Task: estimate the r2SCAN result for the rhombohedral cesium strontium bromide (10-11) surface (R-3, #148) (13.4 Å film).
Answer: computed smallest direct gap 4.723 eV

Q: What does PET-OMAD-S (machine-learned potential) give for neutral Ge_{i} in tetragonal Ge3Si2 (I4_1/amd, #141) (30-atom cell, Ge-rich)?
A: The defect formation energy is 3.15 eV.

Task: estimate the HSE06 result for the cubic ReSeTe (1 1 0) surface (F-43m, #216) (9.0 Å film).
Answer: computed band gap 0.00 eV

Task: estimate the BEEF-vdW result for neutral V_{Hf} (site 1 of 3) in orthorhombic Hf5ZrRu6 (Cmmm, #65) (36-atom cell).
Answer: density of states within about 0.4 eV of the Fermi level 0.310 states/eV per atom